First-principles data

| formula | symmetry | method | result |
|---|---|---|---|
| CoSeO3·2H2O | P21/c | HSE06 | magnitude of the largest Co magnetic moment within atomic spheres 2.63 μ_B |
| double perovskite Ba2LuIrO6 | - | HSE06 | magnitude of the largest Ir magnetic moment within atomic spheres 0.92 μ_B; magnitude of the largest O magnetic moment within atomic spheres 0.10 μ_B |